Simulation summary

fluorinated bixbyite Y2O3(111), with 3.1 bridging F per nm², after adsorbing 0.5 HF per nm², 1.94 nm² cell by r2SCAN+rVV10 (remark: from a provisional projection) => ⟨ICOHP⟩ of intact O–Y back bonds, before modification, surface O sites taking up 1 added H -4.39 eV, ICOHP_avg,after of retained O–Y back bonds for surface O coordinated by 1 added H -2.54 eV